HSE06 predicts that hexagonal SiSn (space group P6₃mc, hexagonal) (+2% biaxial strain in the (0001) plane, other dimensions held) has a lowest zone-center optical phonon frequency (negative if imaginary) of 31.00 1/cm.
PBEsol gives MgPd2Ag3 (space group P6/mmm) a lowest zone-center optical phonon frequency (negative if imaginary) of -62.69 1/cm.
HSE06 gives trigonal magnesium cadmium mercury selenide (MgCd₃Hg₂Se₆) (space group P3m1, trigonal) a lowest zone-center optical phonon frequency (negative if imaginary) of 20.15 1/cm.
PET-MAD-S 1.6 (machine-learned potential) predicts that TiNbMoP3 (space group R3) has a lowest zone-center optical phonon frequency (negative if imaginary) of 193.8 1/cm.